1. PtPdZr2 in Pmn21, orthorhombic: r²SCAN elastic stiffness C11 230 GPa, elastic stiffness C12 131 GPa, elastic stiffness C13 156 GPa, elastic stiffness C22 174 GPa, elastic stiffness C23 143 GPa, elastic stiffness C33 216 GPa
2. Na2SrWF8 in Pmmm: r²SCAN+U W–F nearest-neighbor distance 2.04 Å, Na–F nearest-neighbor distance 2.28 Å, Sr–F nearest-neighbor distance 2.36 Å